First-principles data

According to PET-OMat-S (machine-learned potential), ZrTi₂V₂N₅ [#139] has an energy of formation of -1.43 eV/atom. At the HSE06+D3(BJ) level, the point defect Br_Cl⁰ in InClBr₂ [#5] (32-atom supercell, referenced to the pure elements) (remark: doubtful: it includes the strain energy of another functional's geometry) shows a defect formation energy of 0.20 eV. At the DFT-HSE06 level, Sn substituting for Ge in GeO2 [Ima2] (25% Sn) shows a lattice constant c of 5.260 Å, a mean distance from the doped site to its 4 nearest neighbours of 1.931 Å and a change in volume per atom of 7.638 %. At the optB86b-vdW level, the (1 1 0) Ta₈Ag surface [#139] (13.6 Å thin film) (remark: doubtful: it includes the strain energy of another functional's geometry) shows a surface energy of 3.01 J/m2. At the rVV10 level, a sheet of ZrPt2Se5Te [Cm] (2 layers) (remark: doubtful) shows an electron affinity of 4.70 eV. According to DFT (LDA), the (1 1 0) La₃Ni₂Si₃ surface [#63] (7.6 Å thin film) has a work function of 3.30 eV. According to rVV10, CdSn₂S₃ [#44] has an energy of formation of -0.59 eV/atom. According to DFT-HSE06, FrAgSnCl2F4 [C2] (remark: doubtful) has a hole mass (harmonic mean over directions) of 5.693 m_e.